Simulation summary

| compound | symmetry | case | functional | remark | change in the relaxed work of separation per Sc atom (its segregation energy from the crystal to the new surface, negative if it embrittles) [eV] | relative change in the relaxed work of separation (from the pure crystal's) [%] |
|---|---|---|---|---|---|---|
| Ru | P63/mmc | cleavage through a sheet of Sc on Ru sites in the (0001) plane, 3.95 Sc per nm² or 1 per 4 primitive cells of the plane, neutral cell, cut between atomic planes 2.13 Å apart | r²SCAN | this method missed its lab check | -1.18 | -13.0 |
| Al | Fm-3m | cleavage through a sheet of Sc on Al sites in the (111) plane, 3.63 Sc per nm² or 1 per 4 primitive cells of the plane, neutral cell, cut between atomic planes 2.30 Å apart | r²SCAN | this method missed its lab check | 0.06 | 1.9 |